Simulation summary

HSE06 gives W<sub>2</sub>IrPt (P4/mmm, No. 123) a N(E) within ~0.2 eV of E<sub>F</sub> of 0.457 states/eV per atom and a mean magnitude of the group velocity on the Fermi surface of 6.046 10⁵ m/s.

vdW-DF3-opt1 predicts that TiS (P6<sub>3</sub>/mmc, No. 194) (biaxially strained by -2.4% in the (10-10) plane) (remark: doubtful: the average over energy may be far from the value at the Fermi level itself, and can even change the other way) has a N(E) within ~0.2 eV of E<sub>F</sub> of 0.583 states/eV per atom.

SCAN+rVV10 gives TaV<sub>2</sub> (I4/mmm, No. 139) a N(E) within ~0.2 eV of E<sub>F</sub> of 1.425 states/eV per atom and a mean magnitude of the group velocity on the Fermi surface of 3.743 10⁵ m/s.

r2SCAN+rVV10 predicts that PtTlF<sub>6</sub> (C2/m, No. 12) has a N(E) within ~0.2 eV of E<sub>F</sub> of 0.234 states/eV per atom.

HSE06 gives YNiO<sub>3</sub> (R-3c, No. 167) (with the lattice vectors of LaNiO<sub>3</sub>) a N(E) within ~0.2 eV of E<sub>F</sub> of 0.095 states/eV per atom, a spin polarization near E<sub>F</sub> of 100 % and a maximum atom-resolved spin moment of 1.185 μ_B. In experiments on unstrained YNiO3 (monoclinic perovskite, P21/c), the ordered moment is 0.7 μB (for Ni, Ni4+ site of charge-disproportionated structure).

HSE06 predicts that Ta<sub>4</sub>Nb<sub>3</sub> (I4/mmm, No. 139) has a N(E) within ~0.2 eV of E<sub>F</sub> of 1.135 states/eV per atom.

PBEsol gives Ga<sub>3</sub>AlP<sub>2</sub>Sb<sub>2</sub> (P3m1, No. 156) a N(E) within ~0.2 eV of E<sub>F</sub> of 0.036 states/eV per atom, a G<sub>VRH</sub> of 36.49 GPa, a Hill-averaged Young's modulus of 92.13 GPa, a single-crystal elastic constant C11 of 117.4 GPa, a single-crystal elastic constant C12 of 43.30 GPa and a single-crystal elastic constant C13 of 29.64 GPa.

BLYP predicts that Sr<sub>2</sub>PdAl<sub>2</sub>Ga (P-6m2, No. 187) has a N(E) within ~0.2 eV of E<sub>F</sub> of 0.698 states/eV per atom.

r2SCAN predicts that CaAg<sub>3</sub>Ga<sub>2</sub> (Cmmm, No. 65) (+2% biaxial (001) strain at constant perpendicular cell length) has a N(E) within ~0.2 eV of E<sub>F</sub> of 0.339 states/eV per atom and an average in-plane stress (tensile positive) of 2.929 GPa.

HSE06 predicts that TiPtHg (P4/nmm, No. 129) has a N(E) within ~0.2 eV of E<sub>F</sub> of 0.492 states/eV per atom.

HSE06 gives Zr<sub>2</sub>Mo<sub>2</sub>CN<sub>3</sub> (Cmmm, No. 65) a N(E) within ~0.2 eV of E<sub>F</sub> of 0.418 states/eV per atom.

LDA gives YTaN2 (P63/mmc) (on the lattice of ScTaN2) a N(E) within ~0.2 eV of E<sub>F</sub> of 0.035 states/eV per atom.

r2SCAN+rVV10 gives Nb4Ni (Fmmm) a N(E) within ~0.2 eV of E<sub>F</sub> of 0.968 states/eV per atom.

LDA gives ZrNb5 (Cmmm) a N(E) within ~0.2 eV of E<sub>F</sub> of 1.532 states/eV per atom.

LDA (VWN) gives Al<sub>2</sub>In<sub>2</sub>PAs<sub>3</sub> (C2/m, No. 12) (biaxially strained by +3.6% in the (001) plane) a N(E) within ~0.2 eV of E<sub>F</sub> of 0.423 states/eV per atom.

HSE03+SOC gives LaPd<sub>2</sub>Ag<sub>3</sub> (P6/mmm, No. 191) a N(E) within ~0.2 eV of E<sub>F</sub> of 0.317 states/eV per atom.